Calculated properties

compound & case & method & net spin on all the B atoms [electrons] & net spin on all the Be atoms [electrons] & net spin on all the C atoms [electrons] & net spin on all the N atoms [electrons] \\
\hline
c-boron nitride & C_N-Be_B, charge state -1, total spin 1/2, approximate point group C3v & r2SCAN on HSE06 geometries & 0.03 & 0.14 & 0.56 & 0.28 \\